Computed values

[GGA-PBEsol] MgZn7O8 [Cm], +1.6% biaxial strain in the (100) plane: computed band gap = 0.91 eV